| formula | case | method | effective coordination number around Hf | d<sub>mean</sub>(Hf), bond length [Å] | effective coordination number around O | d<sub>mean</sub>(O), bond length [Å] | effective coordination number around Se | d<sub>mean</sub>(Se), bond length [Å] |
|---|---|---|---|---|---|---|---|---|
| anion-site Se-doped P21/c monoclinic HfO<sub>2</sub> at 3.12% of anion sites | stress-free, Hf32O62Se2 cell | r²SCAN+rVV10 | 6.6 | 2.137 | 3.4 | 2.135 | 3.4 | 2.561 |